{"formula": "AgSO3", "sg": "P321", "xc": "r2SCAN+rVV10", "shear modulus [GPa]": 8, "modulus of elasticity [GPa]": 23}
{"formula": "HfZrN2IBr", "sg": "P21/m", "xc": "G0W0 with the Wannier-Mott model (from r2SCAN)", "remark": "with the binding by the Wannier-Mott model", "computed optical energy gap from BSE on top of G0W0 [eV]": 3.05}
{"formula": "MnPd5Cd4", "sg": "P4/mmm", "case": "(105) surface", "xc": "RPBE", "E_ads(H) from RPBE [eV]": -0.19}
{"formula": "spinel CdAl2O4", "case": "(311) surface", "xc": "r2SCAN", "ionization potential (IP) [eV]": 5.9}
{"formula": "WMo2Ni3Pd3", "sg": "Ama2", "xc": "r2SCAN", "magnetic moment [μB/atom]": 0.0}
{"formula": "Hf5Ti2N8", "sg": "Cmcm", "xc": "r2SCAN", "volume per atom [Å^3/atom]": 11}
{"formula": "pyrite-type GeN2", "xc": "G0W0 from r2SCAN (with r2SCAN's spin-orbit coupling added)", "computed E_g^dir (G0W0+SOC) [eV]": 4.47, "computed energy difference between the lowest direct and fundamental quasiparticle gaps (G₀W₀ including spin–orbit coupling) [eV]": 0.50}
{"formula": "alpha-SnSe", "sg": "Pnma", "xc": "r2SCAN+rVV10", "shear modulus [GPa]": 19, "modulus of elasticity [GPa]": 48, "experiment": "shear modulus 16 GPa (α), Young's modulus 39 GPa (α)"}
{"formula": "Sr2CrRuO8", "sg": "I-4m2", "xc": "r2SCAN", "magnetic moment [μB/atom]": 0.0}
{"formula": "Ba2Au12Ge7", "sg": "P-3", "case": "(10-10) surface", "xc": "r2SCAN", "γ_surf [J/m2]": 0.7}
{"formula": "TiWB2", "sg": "Cmcm", "xc": "r2SCAN", "volume per atom [Å^3/atom]": 10}
{"formula": "RbZr5ON5", "sg": "P21/m", "xc": "r2SCAN", "ΔE_f [eV/atom]": -2.0}
{"formula": "NaTl23Cu7MoBr48", "sg": "P-1", "xc": "r2SCAN+U+rVV10", "density [g/cm³]": 6.37, "formation energy ΔE_cp relative to the most competing phases [meV/atom]": 24}
{"formula": "WNi6Sb", "sg": "P-3m1", "xc": "r2SCAN", "magnetic moment [μB/atom]": 0.0}
{"formula": "NaRhSi2O6", "sg": "C2/c", "case": "(11-1) surface", "xc": "r2SCAN", "ionization potential (IP) [eV]": 5.8}
{"formula": "ThPa3NbV4Si3O28", "sg": "P1", "xc": "r2SCAN+U", "density [g/cm³]": 3.82, "formation energy ΔE_cp relative to the most competing phases [meV/atom]": 48}